| Compound | Space group | Functional | Remark | Result |
|---|---|---|---|---|
| rhombohedral MoS2(0001) covered by hexagonal GaN(0001)B, coincidence cell 2 | - | r2SCAN+rVV10 | - | work of separation 0.661 J/m²; shortest distance across 2.33 Å; interface dipole 0.219 eV |
| cubic BaSnO3(100)/cubic Cu3NbSe4(100) stack | - | r2SCAN+rVV10 with HSE06 band edges | - | valence offset (film less substrate) -0.609 eV; conduction offset (film less substrate) -0.173 eV |
| two-layer CdPb2O2Cl2 | - | r2SCAN+rVV10 | - | work of separation 0.354 J/m²; shear stiffness 21.9 GPa/nm; gap between the layers' outermost nuclei 2.61 Å |
| Ba on an In2AsP(110) substrate | - | r2SCAN with HSE06 band edges | this method failed a lab check: a barrier's change between two contacts on one III–V crystal; this method failed a lab check: a barrier's change between two nitrides or other such compounds on Si or Ge | electron barrier -0.108 eV; hole barrier 0.859 eV |
| rhombohedral Bi2Te2S(0001)/monoclinic AlNbO4(001) stack | - | r2SCAN+rVV10 with HSE06 band edges | - | valence offset (film less substrate) 3.07 eV; conduction offset (film less substrate) -1.82 eV |
| InAs/Al0.75Ga0.25As0.5Sb0.5 on InP(001) | - | HSE06+SOC | - | electron barrier from the first layer into the second 1.17 eV; hole barrier from the first layer into the second 0.0671 eV; theoretical first layer's gap 0.319 eV; theoretical second layer's gap 1.56 eV |
| Sn0.125Ge0.875/Ge0.1875Si0.8125 interface on Si0.375Ge0.625(001) | - | HSE06+SOC | - | electron barrier from the first layer into the second -0.443 eV; hole barrier from the first layer into the second 0.889 eV; theoretical second layer's gap 0.766 eV |
| SiO2(100) (P41212)/orthorhombic BaTiO3(010) stack | - | r2SCAN+rVV10 with HSE06 band edges | - | valence offset (film less substrate) -1.43 eV; conduction offset (film less substrate) 2.61 eV |
| tetragonal SrS2(100) covered by cubic KMgF3(100), coincidence cell 2 | - | r2SCAN+rVV10 | - | work of separation 0.665 J/m²; shortest distance across 2.46 Å; interface dipole -1.34 eV |
| cubic CaO(100) covered by hexagonal TaSi2(10-10), coincidence cell 2 | - | r2SCAN+rVV10 | - | shortest distance across 2.04 Å; interface dipole 2.19 eV |
| monoclinic In5Ir2Hf4 | P2/m | r²SCAN | - | volume 21 Å³ per atom |
| P6/mmm TiB2(0001) on P63mc GaN(10-10) | - | r2SCAN+rVV10 | - | shortest distance across 2.03 Å; interface dipole 0.752 eV |